Calculated properties

CsAlTe$_{2}$(001) slab (No. 15), slab thickness = 11.9 Å / r²SCAN / ionization potential: 5.11 eV